Crystal; Space group; Case; Method; Result
Mg₃Y₄Sn; R-3m, no. 166; -; r2SCAN; "lattice constant a 5.336 Å; lattice constant c 26.16 Å; density 4.227 g/cm³; mean distance to the nearest neighbour 3.218 Å; shortest distance from Sn to its first shell of neighbours 3.236 Å; longest distance from Sn to its first shell of neighbours 3.262 Å"
ZrPbTe₄; Cmc2₁, no. 36; at 1.5 GPa; r²SCAN+rVV10; "lattice constant a 4.066 Å; lattice constant b 15.98 Å; lattice constant c 11.57 Å; density 7.148 g/cm³; mean distance to the nearest neighbour 2.872 Å; mean distance from the Pb site to its 4 nearest neighbours 2.973 Å"